bare Cu(110) surface, surface Cu atom (bonded to 11 Cu; 1.1 Å below the surface's top heavy atom; one of 12 alike) / r2SCAN+rVV10 / shortest bond length Cu-Cu 2.46 Å / longest bond length Cu-Cu 2.56 Å